Calculated properties

compound  symmetry  functional  Ba 5p orbital occupancy per atom  barium 5p band centre (filled states only, Fermi level at zero) [eV]  Pd 4d orbital occupancy per atom  palladium 4d band centre (filled states only, Fermi level at zero) [eV]  Pt 5d orbital occupancy per atom  platinum 5d band centre (filled states only, Fermi level at zero) [eV]
Ba2Sr6PdPt  Fm-3m  r2SCAN meta-GGA  6.0  -14.90  9.8  -2.72  9.6  -2.86